With LDA, we obtain for the (111) surface of WAl (space group Fd-3m) (10.8 Å film) a density of states within about 0.2 eV of the Fermi level of 0.494 states/eV per atom. With HISS+SOC, we obtain for La₂Ni₃Si₂ (space group C2/m) a density of states within about 0.2 eV of the Fermi level of 0.502 states/eV per atom. With PBEsol, we obtain for the MnFe₄PtNi₄(110) surface (space group P4mm) (film thickness 7.2 Å) a density of states within about 0.2 eV of the Fermi level of 1.070 states/eV per atom, a spin polarisation near the Fermi level of -50.78 % and a largest spin moment on one atom of 3.970 μB. Calculations on the (110) surface of CuSnSb2 (space group I-42d) (6.5 Å film) with r2SCAN (remark: doubtful) yield a density of states within about 0.2 eV of the Fermi level of 0.572 states/eV per atom. With HSE12s, we obtain for the Ti₃Mo₂(0001) surface (space group R-3m) (film thickness 13.7 Å) a density of states within about 0.2 eV of the Fermi level of 0.938 states/eV per atom. Calculations on the PtNi₂(001) surface (space group I4₁/amd) (film thickness 16.5 Å) with r2SCAN yield a density of states within about 0.2 eV of the Fermi level of 1.104 states/eV per atom, a spin polarisation near the Fermi level of -74.13 % and a largest spin moment on one atom of 0.928 μB. Calculations on the Ta₂NiSi₂(100) surface (space group C2/m) (film thickness 8.3 Å) with r2SCAN yield a density of states within about 0.2 eV of the Fermi level of 0.661 states/eV per atom. With PBEsol, we obtain for the (0001) surface of La3Co3Sb (space group P63/m) (6.4 Å film) a density of states within about 0.2 eV of the Fermi level of 0.736 states/eV per atom and a largest spin moment on one atom of 0.000 μB. Calculations on the HfTiZnGa(100) surface (space group I-4m2) (film thickness 4.1 Å) with r2SCAN+SOC yield a density of states within about 0.2 eV of the Fermi level of 1.834 states/eV per atom. Calculations on Mg₆In₂N (space group Fm-3m) with PBEsol yield a density of states within about 0.2 eV of the Fermi level of 0.450 states/eV per atom. With HSE06, we obtain for the NiAgZn₄(100) surface (space group C2/m) (film thickness 12.9 Å) a density of states within about 0.2 eV of the Fermi level of 0.197 states/eV per atom. Calculations on the (110) surface of Co3Zn (space group P4/mmm) (3.6 Å film) with r2SCAN yield a density of states within about 0.2 eV of the Fermi level of 0.789 states/eV per atom and a largest spin moment on one atom of 2.009 μB. With r2SCAN+SOC, we obtain for the (110) surface of Pt3Pd2 (space group I4/mmm) (5.8 Å film) a density of states within about 0.2 eV of the Fermi level of 1.576 states/eV per atom. Calculations on the (110) surface of ScNi2Zn (space group P4/mmm) (6.6 Å film) with HSE06 (remark: doubtful) yield a density of states within about 0.2 eV of the Fermi level of 0.325 states/eV per atom. With HISS, we obtain for the (10-10) surface of Y4Ag2ZnAl (space group R-3m) (7.3 Å film) a density of states within about 0.2 eV of the Fermi level of 0.687 states/eV per atom. With LDA, we obtain for the MnAuAg(110) surface (space group I4mm) (film thickness 7.1 Å) a density of states within about 0.2 eV of the Fermi level of 0.574 states/eV per atom, a spin polarisation near the Fermi level of -30.29 % and a largest spin moment on one atom of 4.128 μB.